LaBiAl2O6 (P-3m1) by DFT-PBEsol => ΔEf -2.59 eV atom⁻¹
hexagonal ZrCu₂Si (#194) by OFR2 => ΔEf -0.39 eV atom⁻¹
H4Hg2P2BrCl (Pmm2) by HSE06+D3(BJ) (remark: doubtful: it includes the strain energy of another functional's geometry) => ΔEf -0.28 eV atom⁻¹
monoclinic Cu₂HgSiSeS₂Te (#8) by PBEsol+D3(BJ) (remark: doubtful: it includes the strain energy of another functional's geometry) => ΔEf -0.27 eV atom⁻¹
orthorhombic ordered ZnP₀.₅Sb₁.₅ (#36) by DFT-r2SCAN => ΔEf 0.02 eV atom⁻¹
Hf2Pt3Ru3 (Pmmm) by DFT-r2SCAN => ΔEf -0.76 eV atom⁻¹
orthorhombic Zr₃Ta₃Si₄ (#38) by DFT-r2SCAN => ΔEf -0.82 eV atom⁻¹
trirutile Ta₂VO₆ by DFT-r2SCAN (remark: not the ground state) => ΔEf -2.97 eV atom⁻¹
trigonal LaErLi₂Si₂ (#164) by DFT-PBEsol => ΔEf -0.54 eV atom⁻¹
tetragonal Ti₂Ag₃ (#129) by SCAN+rVV10 (remark: doubtful: it includes the strain energy of another functional's geometry) => ΔEf -0.04 eV atom⁻¹
monoclinic KAgHgS₂ (#12) by DFT (LDA) (remark: doubtful: it includes the strain energy of another functional's geometry) => ΔEf -0.54 eV atom⁻¹
hexagonal Fe₂CoPd (#187) by DFT-PBEsol => ΔEf 0.11 eV atom⁻¹